Computed values

Calculations on the point defect Niᵢ in cubic NiSi₂ (space group Fm3̄m) with GGA-PBEsol (remark: the same calculation in r2SCAN missed its lab check on diffusion in compounds; which defect holds an off-stoichiometry is unsure) yield an activation energy for diffusion (formation + migration), stoichiometric crystal at 300 °C of 3.77 eV. Calculations on a vacant Si site on the Si-terminated (011) facet of IrSi (structure type MnP) (ideal cut, lowest-energy termination) with RPBE (remark: the same calculation in r2SCAN missed its lab check on pure metals' adatoms; the perfect crystal would probably distort at 0 K; the crystal distorts easily, so it may depend on the cell; may not be converged with the cell's size) yield an Arrhenius activation energy for diffusion (formation + migration) at right angles to [100], stoichiometric material at 300 °C of 2.37 eV. Calculations on Si on Hf's site paired with one Hf vacancy in HfSi (space group Pnma) with RPBE (remark: the same calculation in r2SCAN missed its lab check on diffusion in compounds; a lower path may exist) yield a Q∥c (formation plus migration), stoichiometric crystal at 300 °C of 7.64 eV. With r²SCAN, we obtain for Hf_Si-V_Si pair in orthorhombic HfSi₂ (space group Cmcm) (remark: this method missed its lab check on diffusion in compounds) a Q∥c (formation plus migration), stoichiometric crystal at 300 °C of 5.42 eV and an Em (∥ c) from the lowest metastable minimum on the path of 1.22 eV.